DFT results

Within r2SCAN with HSE06 band edges, interstitial O in epsilon-Ag2V4O11 (C2/m) (remark: further charges may be stable) is found to have an ε(0/+) − E_v of 1.02 eV, an E_c − ε(0/+) of 0.87 eV, an ε(2-/0) − E_v of 1.76 eV and an E_c − ε(2-/0) of 0.13 eV. orthorhombic BiGaSe3 (Ama2, no. 40) was studied in r2SCAN+rVV10, where its single-layer ionisation potential equals 6.03 eV, its χ (monolayer) equals 4.20 eV, its layer thickness z_max − z_min from atomic coordinates equals 8.13 Å, its centre-to-centre layer separation in the crystal equals 11.13 Å and its min. interlayer contact length equals 3.64 Å. monoclinic YMo2SbO9 (C2/c, no. 15) was studied in r2SCAN, where its formation energy equals -2.39 eV atom⁻¹. a monoclinic CaWF5(10-2) slab (C2/c, no. 15) (terminated by F over CaWF3, from the bulk band edges) was studied in HSE06, where its CBM depth below vacuum equals 1.39 eV. A disordered solid solution of ZrxV1−xO2 (x = 0.75) (P2_1/c, no. 14) was studied in r2SCAN, where its alloy formation energy relative to the end members equals 32.7 meV atom⁻¹, its interaction parameter Ω equals 0.523 eV per shared site, its net spin magnetic moment per atom equals 0.08 μB per atom, its crystallographic density D_x equals 5.55 g/cm³ and its excess volume relative to Vegard's law equals 1.6 %. Within r2SCAN, luzonite-type InGa3N4 is found to have a shortest Ga–N bond length of 1.97 Å and a shortest In–N bond length of 2.12 Å. The Se_As-V_Ga associate in zinc-blende GaAs was studied in HSE06 (remark: v_Ga can rearrange into a lower defect), where its pairing energy for Se_As^{•} + V_Ga′ -> (Se_As–V_Ga)^{×} (> 0 is attractive) equals 0.96 eV, its pairing energy for Se_As^{•} + V_Ga′′ -> (Se_As–V_Ga)′ (> 0 is attractive) equals 1.16 eV and its pairing energy for Se_As^{•} + V_Ga′′′ -> (Se_As–V_Ga)′′ (> 0 is attractive) equals 1.39 eV. Within HSE06, C on O's site next to C on O's site in alpha-Al2O3 (R-3c) (remark: C_O–C_O(+8) may not be converged; the host may rearrange around C_O–C_O(+8); C_O(+4) may not be converged; a level of C_O–C_O may be missing) is found to have a pairing energy for C_O^{••••} + C_O^{••••} -> (C_O–C_O)^{••••••••} (> 0 is attractive) of -2.13 eV. Within HSE06, the point defect Gd_Bi in orthorhombic BiScO4 (Cmmm, no. 65) (remark: 4f levels left out) is found to have an ε(-/0) − E_v of 0.74 eV, an E_c − ε(-/0) of 1.01 eV, an ε(2-/-) − E_v of 0.81 eV and an E_c − ε(2-/-) of 0.93 eV. Within HSE06, a monoclinic Zn4(P2S6)3(001) slab (C2/m, no. 12) (terminated by 3 S over 2 S, from the bulk band edges) is found to have a CBM depth below vacuum of 3.94 eV. Within r2SCAN+U, triclinic Mn2FeMoO6 (P1, no. 1) is found to have a shortest Mo–O bond length of 1.83 Å, a shortest Fe–O bond length of 1.94 Å and a shortest Mn–O bond length of 2.06 Å. Within r2SCAN+U, a monoclinic BaNi(SO4)2(100) slab (C2/m, no. 12) (terminated by O over O and S) is found to have a surface formation energy of 0.45 J/m^2. Within r2SCAN, a trigonal MgRhTeO6(10-12) slab (P-31c, no. 163) (terminated by 2 O over 2 O and RhTe) is found to have an outward shift δz of outer O atoms with respect to mid-slab of 0.04 Å. The (101) surface of FeAl3 (P42/mnm) (ending in Al over Al and Al) was studied in r2SCAN, where its work function equals 3.76 eV. an orthorhombic Y3SbTe2(011) slab (Immm, no. 71) (terminated by half a layer of Y over Te, Y and Sb) was studied in r2SCAN+rVV10, where its directionally averaged tensile surface stress equals 0.3 N/m. Within HSE06, the Zn_Ga-V_In associate in monoclinic InGaZnO4 (P2/m, no. 10) (ordered mixed crystal) (remark: Zn_Ga–v_In(+1) can rearrange into a lower defect; the host may rearrange around Zn_Ga–v_In(+1); a lower state of Zn_Ga–v_In(+1) may be missing; Zn_Ga–v_In can rearrange into a lower defect; the host may rearrange around v_In(0)) is found to have a pairing energy for p-type limit, E_F = E_v (> 0 is attractive) of 1.10 eV.